Simulation summary

Task: estimate the rev-vdW-DF2 result for γ-InSe (R3m) (at 4.5 GPa) (remark: without LO-TO splitting).
Answer: top optical phonon 237 cm-1
Measurements on InSe (γ (3R), R3m) at ambient pressure find a highest zone-centre phonon of 225 cm⁻¹ (single crystal, A1 nonpolar mode, Raman scattering).

Task: estimate the PET-OMAD-S (machine-learned potential) result for tetragonal Ba2LaNbO6 (I4/m) (-1.6% axial strain in the [100] direction) (remark: without LO-TO splitting).
Answer: top optical phonon 738 cm-1